We ran r²SCAN on an O atom (bonded to 2 In and 1 Zn; 3.95 Å from the defect) at an O vacancy (charge +2; the missing O was bonded to 2 In and 1 Zn; nearest metals In at 2.3 Å, In at 2.4 Å, Zn at 2.8 Å, In at 2.8 Å and In at 3.1 Å) in amorphous In-Ga-Zn-O (In:Ga:Zn = 2:1:2) (remark: such values missed their lab check; a learned potential made the glass) and found that its ¹⁷O quadrupole coupling constant (C_Q) is 3.92 MHz and its EFG tensor asymmetry is 0.21.
We ran LAK on r2SCAN geometries on an O atom (bonded to 2 Ga and 1 Zn; 3.48 Å from the defect) at an O vacancy holding one H (charge -1; as H on metal; the missing O was bonded to 1 Ga and 2 Zn; nearest metals Ga at 1.8 Å, Zn at 2.1 Å, In at 2.5 Å, Zn at 3.0 Å and Zn at 3.4 Å) in InGaZnO4 with an amorphous structure (remark: such values missed their lab check; a learned potential made the glass; metals trap two of the electrons, and in HSE06 such forms are almost never as stable as charge +1; includes a lasting rearrangement of the glass) and found that its ¹⁷O quadrupole coupling constant (C_Q) is 4.71 MHz.
We ran r2SCAN with semicore states on an O atom (bonded to 3 In at 2.08 to 2.10 Å) in a-InGaO (In:Ga = 2:1) (defect-free, quenched sample 1) (remark: such values missed their lab check; a learned potential made the glass) and found that its ¹⁷O quadrupole coupling constant (C_Q) is 5.03 MHz.
When an O atom (bonded to 3 In and 1 Ga at 1.85 to 2.24 Å) in amorphous In-Ga oxide (In:Ga = 1:1) (defect-free, quenched sample 1) is calculated with HSE06 on r2SCAN geometries (remark: such values missed their lab check; a learned potential made the glass), the ¹⁷O quadrupole coupling constant (C_Q) is 4.75 MHz.
We ran r2SCAN with semicore states on an O atom (bonded to 1 In, 1 Ga and 2 Zn at 1.81 to 2.49 Å) in amorphous In-Ga-Zn-O (In:Ga:Zn = 1:3:6) (defect-free, quenched sample 4) (remark: such values missed their lab check; a learned potential made the glass) and found that its ¹⁷O quadrupole coupling constant (C_Q) is -2.08 MHz.
When an O atom (bonded to 1 In and 2 Ga; 3.63 Å from the defect) at interstitial H (charge -1; as a hydroxyl; nearest metals Ga at 2.3 Å, Zn at 2.5 Å, Ga at 2.8 Å, Zn at 2.8 Å and Ga at 2.9 Å) in amorphous In-Ga-Zn-O (In:Ga:Zn = 1:3:2) is calculated with HSE06 on r2SCAN geometries (remark: such values missed their lab check; a learned potential made the glass; metals trap two of the electrons, and in HSE06 such forms are almost never as stable as charge +1; the sign means little, as η is near 1), the ¹⁷O quadrupole coupling constant (C_Q) is -3.25 MHz.
When an O atom (of a hydroxyl; neighbours Ga at 2.03 Å (which has 5 O), In at 2.30 Å (4 O); H at 0.980 Å; 0.98 Å from the defect) at interstitial H (charge -1; as a hydroxyl; nearest metals Ga at 2.4 Å, Ga at 2.7 Å, In at 2.7 Å, Ga at 2.8 Å and Ga at 3.1 Å) in amorphous In-Ga-Zn oxide (In:Ga:Zn = 2:1:1) is calculated with LAK on r2SCAN geometries (remark: such values missed their lab check; a learned potential made the glass; the structure isn't a minimum in HSE06; it may ionize in a larger cell; metals trap two of the electrons, and in HSE06 such forms are almost never as stable as charge +1; the sign means little, as η is near 1), the ¹⁷O quadrupole coupling constant (C_Q) is -5.43 MHz and the EFG tensor asymmetry is 0.95.
We ran r²SCAN on an O atom (bonded to 3 In; 1.91 Å from the defect) at interstitial H (charge +1; as a hydroxyl; nearest metals In at 2.9 Å, In at 2.9 Å, In at 2.9 Å, In at 3.1 Å and In at 3.1 Å) in In2O3 with an amorphous structure (remark: such values missed their lab check; a learned potential made the glass) and found that its ¹⁷O quadrupole coupling constant (C_Q) is 3.21 MHz and its EFG tensor asymmetry is 0.71.
When an O atom (bonded to 2 In, 1 Ga and 1 Zn; 3.67 Å from the defect) at interstitial H (charge +1; as a hydroxyl; nearest metals Ga at 2.5 Å, In at 2.7 Å, Ga at 2.8 Å, Zn at 2.8 Å and In at 2.9 Å) in amorphous In-Ga-Zn oxide (In:Ga:Zn = 2:2:1) is calculated with LAK on r2SCAN geometries (remark: such values missed their lab check; a learned potential made the glass), the ¹⁷O quadrupole coupling constant (C_Q) is 2.78 MHz.
We ran LAK on r2SCAN geometries on an O atom (bonded to 3 In and 1 Zn at 1.97 to 2.22 Å) in a-InZnO (In:Zn = 1:1) (defect-free, quenched sample 3) (remark: such values missed their lab check; a learned potential made the glass) and found that its ¹⁷O quadrupole coupling constant (C_Q) is -1.80 MHz.
When an O atom (bonded to 3 In and 1 Ga; 2.68 Å from the defect) at an O vacancy holding two H (charge +2; as one H on metal and a hydroxyl; the missing O was bonded to 2 In and 2 Ga; nearest metals Ga at 2.0 Å, In at 2.2 Å, Ga at 2.2 Å, In at 2.7 Å and Ga at 3.4 Å) in a-InGaO (In:Ga = 3:1) is calculated with HSE06 on r2SCAN geometries (remark: such values missed their lab check; a learned potential made the glass), the ¹⁷O quadrupole coupling constant (C_Q) is 2.85 MHz.
When an O atom (bonded to 2 In and 1 Ga; 2.95 Å from the defect) at an O vacancy holding one H (charge +1; as H on metal; the missing O was bonded to 1 In, 1 Ga and 2 Zn; nearest metals Ga at 1.8 Å, Zn at 2.0 Å, Zn at 2.4 Å, In at 2.6 Å and Zn at 3.5 Å) in amorphous In-Ga-Zn-O (In:Ga:Zn = 2:1:3) is calculated with r²SCAN (remark: such values missed their lab check; a learned potential made the glass; the sign means little, as η is near 1), the ¹⁷O quadrupole coupling constant (C_Q) is -4.23 MHz and the EFG tensor asymmetry is 0.99.
We ran HSE06 on r2SCAN geometries on an O atom (bonded to 2 In and 2 Zn; 3.50 Å from the defect) at an O vacancy (charge 0; the missing O was bonded to 2 In, 1 Ga and 1 Zn; nearest metals Ga at 1.7 Å, Zn at 1.7 Å, In at 2.5 Å, In at 3.0 Å and Ga at 3.5 Å) in amorphous In-Ga-Zn-O (In:Ga:Zn = 5:1:3) (remark: such values missed their lab check; a learned potential made the glass) and found that its ¹⁷O quadrupole coupling constant (C_Q) is -0.96 MHz.
When an O atom (bonded to 1 In, 1 Ga and 1 Zn at 1.92 to 2.06 Å) in amorphous In-Ga-Zn oxide (In:Ga:Zn = 3:2:1) (defect-free, quenched sample 2) is calculated with r2SCAN with semicore states (remark: such values missed their lab check; a learned potential made the glass), the ¹⁷O quadrupole coupling constant (C_Q) is 4.48 MHz.
We ran HSE06 on r2SCAN geometries on an O atom (bonded to 2 Ga and 1 Zn; 3.74 Å from the defect) at interstitial H (charge -1; as H on metal; nearest metals In at 1.9 Å, In at 2.0 Å, In at 2.7 Å, Zn at 2.9 Å and In at 3.2 Å) in amorphous In-Ga-Zn-O (In:Ga:Zn = 3:1:1) (remark: such values missed their lab check; a learned potential made the glass; usually not the lowest form at this charge; includes a lasting rearrangement of the glass) and found that its ¹⁷O quadrupole coupling constant (C_Q) is 4.51 MHz.
When an O atom (bonded to 1 Ga and 3 Zn; 3.48 Å from the defect) at interstitial H (charge +1; as a hydroxyl; nearest metals Ga at 2.4 Å, Ga at 2.6 Å, Zn at 2.6 Å, Zn at 2.6 Å and Zn at 2.6 Å) in a-GaZnO (Ga:Zn = 1:1) is calculated with HSE06 on r2SCAN geometries (remark: such values missed their lab check; a learned potential made the glass; includes a lasting rearrangement of the glass), the ¹⁷O quadrupole coupling constant (C_Q) is -2.53 MHz.
When an O atom (bonded to 4 In; 2.99 Å from the defect) at an O vacancy holding one H (charge -1; as H on metal; the missing O was bonded to 2 In and 1 Ga; nearest metals In at 1.7 Å, In at 1.8 Å, In at 2.1 Å, In at 3.0 Å and In at 3.6 Å) in amorphous In-Ga-Zn-O (In:Ga:Zn = 4:1:1) is calculated with r²SCAN (remark: such values missed their lab check; a learned potential made the glass; it may ionize in a larger cell; metals trap two of the electrons, and in HSE06 such forms are almost never as stable as charge +1), the ¹⁷O quadrupole coupling constant (C_Q) is 2.11 MHz and the EFG tensor asymmetry is 0.76.